Computed values

Calculations on AgMg2InS4 (silver magnesium indium sulfide) (Pmn21) with derived from a search for surface states (r2SCAN+rVV10) yield a surface band gap as a percentage of the bulk gap at the semi-local level of 95 %. With derived from a search for surface states (r2SCAN+rVV10), we obtain for wurtzite-stannite Cu2MgSiSe4 a surface band gap as a percentage of the bulk gap at the semi-local level of 100 %. With derived from a search for surface states (r2SCAN), we obtain for chalcopyrite AgAlTe2 (remark: may differ on a face or cut of like energy) a surface band gap as a percentage of the bulk gap at the semi-local level of 100 %. Calculations on BeGa2S4 (beryllium gallium sulfide) (I-4) with derived from a search for surface states (r2SCAN) yield a surface band gap as a percentage of the bulk gap at the semi-local level of 72 %. With derived from a search for surface states (r2SCAN), we obtain for ZnBeGe2N4 (Pmn21) a surface band gap as a percentage of the bulk gap at the semi-local level of 95 %. Calculations on BaCu2Te2 (barium copper telluride) (Pnma) with derived from a search for surface states (r2SCAN+rVV10) (remark: may differ on a face or cut of like energy) yield a surface band gap as a percentage of the bulk gap at the semi-local level of 100 %. With derived from a search for surface states (r2SCAN), we obtain for hexagonal BaTiO3 (remark: may differ on a face or cut of like energy; the crystal distorts in a learned potential) a surface band gap as a percentage of the bulk gap at the semi-local level of 87 %. Calculations on Cu2MgSiSe3S (Cm) with derived from a search for surface states (r2SCAN) yield a surface band gap as a percentage of the bulk gap at the semi-local level of 100 %. With derived from a search for surface states (r2SCAN+rVV10), we obtain for Mg3Zn2Te5 (magnesium zinc telluride) (I-4m2) (remark: may differ on a face or cut of like energy) a surface band gap as a percentage of the bulk gap at the semi-local level of 100 %. With derived from a search for surface states (r2SCAN), we obtain for CuZn2AlSe4 (I-42m) (remark: may differ on a face or cut of like energy) a surface band gap as a percentage of the bulk gap at the semi-local level of 100 %. With derived from a search for surface states (r2SCAN+rVV10), we obtain for chalcopyrite CdSnP2 (I-42d) (remark: may differ on a face or cut of like energy) a surface band gap as a percentage of the bulk gap at the semi-local level of 100 %. Calculations on Ag2GeS3 (Cmc21) with derived from a search for surface states (r2SCAN+rVV10) yield a surface band gap as a percentage of the bulk gap at the semi-local level of 100 %. With derived from a search for surface states (r2SCAN), we obtain for Sr2(O2)F2 (C2/m) (remark: may differ on a face or cut of like energy) a surface band gap as a percentage of the bulk gap at the semi-local level of 96 %. With derived from a search for surface states (r2SCAN), we obtain for Cu2CdSiTe2S2 (C2) a surface band gap as a percentage of the bulk gap at the semi-local level of 100 %. With derived from a search for surface states (r2SCAN), we obtain for CaGa2Sb2O7 (R32) a surface band gap as a percentage of the bulk gap at the semi-local level of 100 %. With derived from a search for surface states (r2SCAN), we obtain for ilmenite-type MgGeO3 a surface band gap as a percentage of the bulk gap at the semi-local level of 96 %.